DFT results

Q: What does DFT (PBEsol) give for Ru5CoNi2 (I4/mmm)?
A: The magnetic moment is 0.22 μB per atom.

Task: estimate the TM result for Ba3Mg3In2Ga (P-62m) (+1% biaxial strain in the (11-20) plane).
Answer: density of states within about 0.2 eV of the Fermi level 0.948 states/eV per atom

Q: What does r2SCAN meta-GGA give for Ga₂CuTe₄ (P-42m, tetragonal)?
A: The transverse speed of sound in a polycrystal is 1.721 km/s and the elastic Debye temperature is 185.3 K.

Q: What does DFT (PBEsol) give for Pd₅VTe (P4/mmm, tetragonal) ([001] axis strained uniaxially by -1.5%)?
A: The magnetic moment is 0.00 μB per atom.

Task: estimate the MACE-MPA-0 (machine-learned potential) result for Cu₂Cr (I4/mmm, tetragonal) (remark: not the ground state).
Answer: elastic constant C44 82.91 GPa, Poisson's ratio (Hill average) 0.387, longitudinal speed of sound in a polycrystal 4.701 km/s, transverse speed of sound in a polycrystal 2.018 km/s and elastic Debye temperature 296.9 K

Task: estimate the DFT (PBEsol) result for Co₄Sc₅Sb (P4/mmm, tetragonal) (ferromagnetic).
Answer: lattice constant a 3.077 Å, lattice constant c 17.09 Å, density 5.978 g/cm³ and mean distance to the nearest neighbour 2.700 Å

Q: What does DFT (PBEsol) give for Pd₈Fe (I4/mmm, tetragonal)?
A: The volume is 14.3 Å³ per atom.

Task: estimate the HSE06 hybrid DFT result for W₂SO₅ (P4mm, tetragonal) (shear strain of +2.4% between the [001] and [110] directions).
Answer: calculated smallest direct gap 1.807 eV, energy relative to the unstrained cell 0.215 meV/atom and shear stress 0.144 GPa

Task: estimate the r2SCAN meta-GGA result for TiBi₂CaO₆ (R3, rhombohedral).
Answer: calculated band gap 3.28 eV

Task: estimate the r2SCAN meta-GGA result for Mg2PN3 (Cmc21) (+0.75% uniaxial strain along [001]).
Answer: median energy of the optical transitions 9.912 eV, energy relative to the unstrained cell 0.236 meV/atom and uniaxial stress, positive in tension 1.137 GPa

Q: What does HSE06 hybrid DFT give for Li₂Mg₂Sr₃As₄ (P-3m1, trigonal)?
A: The calculated smallest direct gap is 2.021 eV and the hole mass (harmonic mean over directions) is 0.322 m_e.

Q: What does MACE-MPA-0 (machine-learned potential) give for TmCsS₂ (P6₃/mmc, hexagonal)?
A: The volume is 28.5 Å³ per atom.

Q: What does optB88-vdW give for Zn₂Cu₂Pd (R-3m, rhombohedral)?
A: The volume is 13.7 Å³ per atom.

Task: estimate the vdW-DF-cx result for Li9Zn2 (C2/m).
Answer: density of states within about 0.4 eV of the Fermi level 0.400 states/eV per atom

Q: What does SevenNet-l3i5 (machine-learned potential) give for W5Mn (Cmmm)?
A: The shear modulus (Hill average) is 79.97 GPa, the Young's modulus (Hill average) is 218.6 GPa, the Poisson's ratio (Hill average) is 0.367, the longitudinal speed of sound in a polycrystal is 4.653 km/s, the transverse speed of sound in a polycrystal is 2.135 km/s and the elastic Debye temperature is 288.1 K.

Task: estimate the OFR2 result for Al₄MgY (F-43m, cubic).
Answer: density of states within about 0.2 eV of the Fermi level 0.675 states/eV per atom

Task: estimate the PET-MAD-S 1.6+D3(BJ) (machine-learned potential) result for Sn₃S₅Te (P31m, trigonal).
Answer: formation energy -0.50 eV per atom

Q: What does DFT-LDA give for Cu₃Pd₂Co₂ (Imm2, orthorhombic)?
A: The density of states within about 0.2 eV of the Fermi level is 1.074 states/eV per atom, the spin polarisation near the Fermi level is -72.01 % and the largest spin moment on one atom is 1.701 μB.

Task: estimate the HSEsol result for HgNiPt₄ (P4/mmm, tetragonal) (at the lattice parameters of Pt₄NiZn).
Answer: magnetic moment 0.31 μB per atom

Task: estimate the r2SCAN meta-GGA result for SnNiPd (P4/nmm, tetragonal).
Answer: volume 16.0 Å³ per atom

Task: estimate the r2SCAN meta-GGA result for HgInAsSe (R3m) (remark: without LO-TO splitting).
Answer: highest zone-center phonon 216 cm⁻¹

Task: estimate the DFT (PBEsol) result for InNi₂Pd (P4/mmm, tetragonal) ((001) plane strained biaxially by +2%, remaining dimensions unchanged).
Answer: magnetic moment 0.15 μB per atom

Task: estimate the HSE06 hybrid DFT result for Ir₆HfGe₆ (P6/mmm, hexagonal) (remark: doubtful: it includes the strain energy of another functional's geometry).
Answer: formation energy -0.37 eV per atom

Task: estimate the DFT (PBEsol) result for Ru₄AgPt₃ (P2/m, monoclinic).
Answer: formation energy 0.11 eV per atom

Q: What does revM06 give for La₂GeCl₂ (R-3m, rhombohedral)?
A: The calculated band gap is 1.93 eV.

Q: What does PET-OMat-S (machine-learned potential) give for Al₅Ga₂As₄Sb₃ (R3m, rhombohedral)?
A: The bulk modulus is 55 GPa.

Q: What does r2SCAN meta-GGA give for Zr2S (P63/mmc)?
A: The volume is 20.4 Å³ per atom.

Q: What does SevenNet-0 (machine-learned potential) give for ordered CdS₀.₈Te₀.₂ (I-4, tetragonal) (remark: without LO-TO splitting)?
A: The highest zone-center phonon is 255 cm⁻¹.

Task: estimate the r2SCAN meta-GGA result for Ni₂BaSi (Pmmn, orthorhombic).
Answer: density of states within about 0.2 eV of the Fermi level 0.444 states/eV per atom

Task: estimate the PET-OMAD-S (machine-learned potential) result for AgBa₂LiAs₂ (P-6m2, hexagonal).
Answer: volume 26.6 Å³ per atom

Task: estimate the MS-B86bl result for AuRhTa₁₂Sb₂ (Pmm2, orthorhombic).
Answer: density of states within about 0.4 eV of the Fermi level 0.809 states/eV per atom

Task: estimate the r2SCAN meta-GGA result for chalcopyrite BeSiN₂.
Answer: formation energy -1.44 eV per atom